magnesium titanium oxide (MgTiO$_3$) (P4mm); PBE+U (remark: doubtful); hole effective mass (harmonic mean over directions): 1.401 m_e